DFT results

formula & symmetry & case & functional & result \\
\hline
ScPt$_2$Si$_2$ & P4/nmm & - & r²SCAN+SOC & density of states within about 0.4 eV of the Fermi level 0.435 states/eV per atom \\
RhPtPdSn & Pmmm & - & HISS & density of states within about 0.4 eV of the Fermi level 0.584 states/eV per atom \\
cubic Ti$_2$C & - & P-for-C substitution, 25% P-doped & r2SCAN meta-GGA & density of states within about 0.4 eV of the Fermi level 0.719 states/eV per atom \\
IrCoCu2Al6 & P3m1 & Mn substituting for Ir, 1 in 4 & vdW-DF & density of states within about 0.4 eV of the Fermi level 0.367 states/eV per atom \\
BaPbVO$_4$ & Cmcm & - & optPBE-vdW & density of states within about 0.4 eV of the Fermi level 0.345 states/eV per atom; spin polarisation near the Fermi level 80.43 %; largest spin moment on one atom 0.822 μB \\
InAlBSb$_3$ & Imm2 & neutral Al-site vacancy, 30-atom simulation cell & OFR2 & density of states within about 0.4 eV of the Fermi level 0.258 states/eV per atom \\
Ca$_3$LaTi$_4$O$_{12}$ & Pm & - & DFT (PBEsol) & density of states within about 0.4 eV of the Fermi level 0.206 states/eV per atom \\
Y4AsSe3 & Pm-3m & - & r2SCAN meta-GGA & density of states within about 0.4 eV of the Fermi level 0.438 states/eV per atom \\